Computed values

## Cu2ZnBr4 [I-42m], (101) surface, 10.0 Å film
HSE06 results
CBM depth below vacuum: 3.32 eV

## MgTeMoO6, 2D form
r2SCAN results
computed largest eigenvalue gap in the neighborhood of the Fermi level: 3.496 eV
computed occupied-unoccupied gap: 3.496 eV

## AuRh2Ti3 [#123], Nb atom occupying a Ti lattice site (next to 8 Rh and 4 Ti), site fraction 1/12
PBEsol results
remark: doubtful
total magnetization of the cell: 0.000 Bohr magnetons

## Al11NbTi4 [#99], Zr atom occupying a Nb lattice site, site fraction 1/4
r2SCAN results
unit cell dimension a: 3.916 Å
c-axis lattice parameter: 16.52 Å
⟨d⟩ from the doped site to its 12 NNs: 2.865 Å
volumetric strain based on volume per atom: 0.553 %

## NiRu2Ba3O9 [#164]
PBEsol+SOC results
remark: not the ground state; doubtful: the moment doesn't fit the electron count, so bands are partly filled on this k-mesh
maximum site-projected spin moment: 1.730 Bohr magnetons
largest orbital moment magnitude on any atom: 0.143 Bohr magnetons

## In3B3P5As [#156], Ge atom occupying an In lattice site (site 2 of 3), site fraction 1/9
r²SCAN+SOC results
near-Fermi-level density of states (DOS, window half-width ≈ 0.4 eV): 0.175 states/eV per atom

## PdBa6N [#148], S atom occupying a N lattice site, site fraction 1/4
r2SCAN results
unit cell dimension a: 7.629 Å
c-axis lattice parameter: 21.96 Å
⟨d⟩ from the doped site to its 6 NNs: 3.164 Å
volumetric strain based on volume per atom: 3.553 %

## In3AuZr4 [#123], Hf atom occupying a Zr lattice site (next to 8 In and 4 Zr), site fraction 1/16
r2SCAN results
unit cell dimension a: 3.139 Å
c-axis lattice parameter: 17.29 Å
⟨d⟩ from the doped site to its 12 NNs: 3.136 Å
volumetric strain based on volume per atom: -0.173 %

## Ga2Nb2Hf(100) [#127], film thickness 10.5 Å
PBEsol results
E_surf: 2.71 J/m2

## Heusler TiCo2Al [Fm-3m], Nb substituting for Al, 12.5% Nb
SOGGA results
near-Fermi-level density of states (DOS, window half-width ≈ 0.4 eV): 0.656 states/eV per atom
spin polarization around the Fermi energy: 30.21 %
total magnetization of the cell: 9.591 Bohr magnetons
maximum site-projected spin moment: 0.678 Bohr magnetons

## TaMgN2(101) [#141], film thickness 7.7 Å
r2SCAN results
computed band gap Eg: 0.00 eV

## TlK2PO4(100) [#44], film thickness 14.2 Å
r2SCAN results
E_surf: 0.48 J/m2

## AlCd2AgSe4(100) [#121], film thickness 9.0 Å
HSE06 results
computed minimum direct band gap: 2.108 eV

## NaAuPbSe2 [P2/c]
r2SCAN results
computed band gap Eg: 1.10 eV

## Ag2ClBr [I-42d]
PBEsol results
elastic stiffness constant C44: 5.33 GPa
VRH Poisson's ratio: 0.461

## HfAuN [R-3m], Ag substituting for Au, 1 in 8
HSE06 results
computed occupied-unoccupied gap: 0.036 eV

## ordered Cd0.5Zn0.5O(100) [#33], film thickness 8.8 Å
PBEsol results
VBM depth below vacuum: 5.64 eV

## ordered Pt3Al0.5Ga0.5 [#121]
r2SCAN results
V/N: 14.9 Å3/atom

## Rh4LaGe2(001) [#136], film thickness 9.7 Å
r2SCAN results
mean nearest-neighbour distance: 2.548 Å
height difference between the highest and lowest nuclei in the film: 7.849 Å
minimum distance between any two atoms: 2.445 Å

## Ca2Sr5(001) [#15], film thickness 15.9 Å
v2-sregTM results
computed band gap Eg: 0.00 eV

## CaY3Si8 [P-4m2], neutral Si vacancy (site 2 of 4), 48-atom cell
r²SCAN+SOC results
near-Fermi-level density of states (DOS, window half-width ≈ 0.4 eV): 0.321 states/eV per atom

## Al3NiCo2 [#156]
PET-OMat-S (machine-learned potential) results
compression modulus: 125 GPa

## V4GaS8 [F-43m], (001) surface, 9.5 Å film
PBEsol results
E_surf: 0.43 J/m2

## SnInCu6(11-20) [#187], film thickness 10.9 Å
r2SCAN results
near-Fermi-level density of states (DOS, window half-width ≈ 0.2 eV): 0.355 states/eV per atom

## CoZrGe [#62]
vdW-DF3-opt2 results
near-Fermi-level density of states (DOS, window half-width ≈ 0.4 eV): 0.720 states/eV per atom

## Sn4Co2Rh2SrBa [#74]
HISS results
remark: doubtful: it includes the strain energy of another functional's geometry
formation energy referenced to the P4/nmm phases of BaRhCoSn2 and SrRhCoSn2: 3.688 meV/atom

## Au6HfMg5 [#12]
HSE06 results
near-Fermi-level density of states (DOS, window half-width ≈ 0.4 eV): 0.307 states/eV per atom

## Cu2BaSi(10-10) [#194], film thickness 10.7 Å
PBEsol results
E_surf: 1.18 J/m2

## ordered SnS0.2Te0.8 [#12], neutral vacant Sn site (site 3 of 3), 30-atom supercell, elemental reference states
r2SCAN results
remark: doubtful: the cells may differ in a second way, such as a distortion that only some of them made, so their differences needn't come from the stated change
ΔEf: 0.29 eV

## MgBa2H6 [#164]
LDA results
absorption edge at α = 10 μm⁻¹: 3.401 eV
R(589 nm): 18.61 %
refractive index at 589 nm: 2.517
optical constant k at λ = 589 nm: 0.000
refractive index at 193 nm: 1.693
optical constant k at λ = 193 nm: 1.618

## Al2Nb2Hf [#127], Hg atom occupying an Al lattice site, site fraction 1/12
r²SCAN+rVV10 results
substitutional energy: 1.73 eV

## GaCu7Si2(100) [#139], film thickness 5.9 Å
LDA results
near-Fermi-level density of states (DOS, window half-width ≈ 0.2 eV): 0.308 states/eV per atom